DFT results

r2SCAN+rVV10 with HSE06 band edges run on gold(111) coating on orthorhombic perovskite-structured calcium stannate (001) finished: Schottky barrier height for electrons = 1.35 eV
r2SCAN+rVV10 run on C49 hafnium digermanide (021) on a Th3P4-type Th3Sb4(110) substrate finished: shortest distance across the interface = 2.67 Å, interface dipole Δ = 0.36 eV